Calculated properties

formula  symmetry  case  method  remark  result
ordered Ga₀.₅Al₀.₅  #164  -  BLYP  -  DOS near E_F (about ±0.2 eV) 0.403 states/eV per atom
Ir1 Mo1 O5  #38  -  PET-OMat-S (machine-learned potential)  -  bulk modulus B_0 179 GPa
In2SeS  R3m  -  r2SCAN+D3(BJ)  -  volume per atom 28 A^3/atom
Sr2NbRuO6  I4/m  -  HSEsol  -  maximum atom-resolved spin moment 0.823 μB
Cr1 Mo1 N4 W2  #164  +1.5% strain applied along the [11-20] axis  DFT-LDA  doubtful  volume per atom 9 A^3/atom
defect chalcopyrite cadmium indium selenide  #82  -  r2SCAN meta-GGA  -  bulk modulus B_0 30 GPa
Ca3 Ga2 N4  #15  -  GLLB-SC  -  hole effective mass m_h* harmonically averaged over directions 0.715 m_e
Cd2SnGeO6  R3  on the lattice of Zn2SnGeO6  DFT (PBEsol)  -  G_H 86.85 GPa; VRH-averaged elastic modulus E 234.8 GPa; elastic modulus C11 448.7 GPa; elastic modulus C12 268.8 GPa; elastic modulus C13 191.7 GPa